Simulation summary

1. LiAs2F7 (space group Cm): HSE06 calculated least direct gap 6.87 eV
2. MgCo4P2 (space group P42/mnm): r2SCAN volume 11.7 Å³/atom
3. SBr2 (space group Aea2): r²SCAN+rVV10 volume 31.6 Å³/atom
4. CuHgPS4 (space group I-4): r²SCAN+rVV10 net moment 0.00 μB/atom
5. NbHf2BiO8 (space group P1): r2SCAN volume 12.5 Å³/atom
6. Zn4CsAsP2 (space group P4/mmm): r2SCAN density 5.01 g/cm³, energy above competing phases 10 meV/atom, cohesive energy 2.43 eV/atom
7. C10H10O4S2 (space group P-1): r²SCAN+D4 net moment 0.00 μB/atom
8. InGd2CaN (space group P4/mmm): r2SCAN largest atomic moment 7.01 μB, magnetisation 0.00 T, size of the spin polarisation at Fermi level 0.0 %, lead of parallel spins over the best other order -35 meV per magnetic atom
9. VMgO2 (space group C2/m): PBE+D3 net moment 0.00 μB/atom
10. CaSO4·2H2O (space group C2/c): an optimally tuned hybrid calculated band gap 10.12 eV
11. InAuO2 (space group P63/mmc): r²SCAN+rVV10 net moment 0.00 μB/atom
12. CaNiO2 (space group Fd-3m): r²SCAN+U volume 11.2 Å³/atom
13. GaAuLi (space group P-62m): r2SCAN energy of formation -0.46 eV/atom
14. V2Cs2HF5 (space group Ama2), transition: Néel: r²SCAN+U fit to orders, Monte Carlo Néel temperature by the fit to orders 84 K
15. TiNa4O4 (space group P-1): PBE density 2.59 g/cm³, energy above competing phases -60 meV/atom, cohesive energy 4.58 eV/atom
16. Nb4UN5 (space group P63/mmc): r2SCAN volume 11.4 Å³/atom
17. V2TiCl6 (space group C2/c): r²SCAN+rVV10 net moment 0.00 μB/atom
18. VFeF6 (space group P4/mmm): r²SCAN linear response magnon bandwidth by linear response 61 meV, Curie-Weiss temperature by linear response -450 K, magnon speed by linear response 20.8 km/s
19. Cs4RaSbBr3 (space group R3m): HSE06 calculated least direct gap 1.51 eV
20. PbAgSr (space group P-6m2): r2SCAN energy of formation -0.49 eV/atom
21. ThRhBi (space group F-43m): r²SCAN+rVV10 net moment 0.00 μB/atom
22. RhLi3O3 (space group Cm): HSE06 calculated least direct gap 3.44 eV
23. Be2ZnS3 (space group P-4m2): HSE06 calculated least direct gap 3.79 eV, density 3.09 g/cm³
24. VCrCa2O6 (space group Ima2): r²SCAN+U largest atomic moment 2.31 μB, magnetisation 0.00 T, lead of parallel spins over the best other order -98 meV per magnetic atom